First-principles data

Crystal, Case, Method, Remark, ΔE vs. AbBcA BaAcB stacking [meV per unit cell], Interlayer separation measured between the facing planes of atoms [Å]
bilayer of α-In2Se3-type Al2Se3 (fourfold side down) in AbBcA CbBaC stacking, "sites lettered from the bottom, anions in capitals", rev-vdW-DF2, "not checked against measurements; rough, as the gap is nearly or fully closed; sensitive to the choice of valence shells", 1.91, 3.260